Calculated properties

| Compound | Symmetry | Method | Volume per atom [Å^3/atom] |
|---|---|---|---|
| V3Re | Fm-3m | DFT (r2SCAN) | 13.5 |